DFT results

Within PBEsol on HSE06 geometries, N on O's site next to interstitial H in monoclinic ZrO2 (space group P21/c) (charge -1, spin 1/2, on the O site with 3 Zr at a mean 2.09 Å, about C1 symmetry, nucleus: Zr with 7 O at 2.03 to 2.28 Å, 3.35 Å from the atom with the most spin) (remark: not checked against measurements; this charge is never the stable one) is found to have a quadrupole coupling eQVzz/h of ⁹¹Zr of -21.9 MHz. An oxygen interstitial in HZO (space group Pc, no. 7) (polar orthorhombic phase, Hf and Zr in alternate (001) planes, charge +1, spin 1/2, about C1 symmetry, nucleus: Zr with 7 O at 2.03 to 2.28 Å, 4.57 Å from the atom with the most spin) was studied in PBEsol on HSE06 geometries (remark: this charge is never the stable one), where its quadrupole coupling eQVzz/h of ⁹¹Zr equals 17.7 MHz and its net spin on the atom (in its Voronoi cell) equals 0.003 electrons.